| compound | symmetry | functional | result |
|---|---|---|---|
| tetragonal La₂Rh₄CuP₃ | P4̄m2 | r²SCAN | average imaginary part of the interband relative permittivity (800–2500 nm) 29 |
| tetragonal Y₂Rh₅Sb₂ | P4/mmm | r²SCAN | CIE L* 81; a* 0.00; CIELAB b* 3; chroma C* 3 |
| MgMo4Rh5 | P4/mmm | r²SCAN | real permittivity ε′ at 633 nm -4.6; imaginary dielectric function ε_2(633 nm) 42 |
| HfCuGe | P63/mmc | r²SCAN | average volume per atom 15.8 Å³ per atom |